orthorhombic Mo2RhNi intermetallic in Pmmm, (110) surface plane, 8.8 Å thin film; DFT-PBEsol; surface energy per unit area: 2.69 J/m2
In2S in R-3m, neutral In interstitial, 24-atom cell; DFT (LDA); N(E) within ~0.4 eV of E_F: 0.318 states/eV per atom
zirconium vanadium telluride ZrV2Te6, ultrathin sheet; r²SCAN+D3(BJ)-ATM; work function φ: 5.32 eV
hexagonal MoCo2 intermetallic in P6_3/mmc, (10-10) surface plane, 4.0 Å thin film; DFT-r2SCAN (remark: doubtful); work function φ: 4.56 eV